Simulation summary

low-temperature 2H-barium manganite by r²SCAN+U, quasi-harmonic to first order => r2SCAN+U mean linear CTE at 300 K 8.9 10⁻⁶/K, mean αL (r²SCAN+U, 300–1000 K) 10.0 10⁻⁶/K, average Grüneisen parameter at 300 K (r2SCAN+U) 0.85, isochoric thermal pressure coefficient γV at 300 K from r2SCAN with a Hubbard U correction 1.98 MPa/K